missing oxygen atom in amorphous In-Ga oxide with an In-to-Ga atomic ratio of 3:1 (sample #8, 180 atoms) was studied in r2SCAN + transition-state theory (remark: a learned potential made the glass; not checked against measurements; corrected for the glass's own relaxation), where its lg(D0 / cm² s⁻¹), charge state +2, Arrhenius fit over 100–400 °C equals -0.5.
Within r2SCAN + transition-state theory, H interstitial in amorphous In-Ga-Zn-O (In:Ga:Zn = 1:1:4) (sample #6, 156 atoms) (remark: a learned potential made the glass; the activation energy is too high, to judge by measurements) is found to have a lg(D0 / cm² s⁻¹), charge state +1, Arrhenius fit over 100–400 °C of -0.7.